Computed values

Rh(CH₂CHCH₂)₂ + H → Rh(CH₂CHCH₂) + CH₃CHCH₂ reaction with all species adsorbed on Rh(111) / rev-vdW-DF2 (remark: the saddle is only one stage's, and another may be higher; DFT didn't follow the whole path) / dTS(Rh-C), breaking bond 2.15 angstrom / C-H bond length in the transition state (forming bond) 1.63 angstrom / ν‡ (magnitude of the imaginary frequency, fixed slab) 794 cm-1 / net Bader charge of the adsorbate at the transition state 0.05 e / ΔE_ZPE‡ for the forward reaction 0.04 eV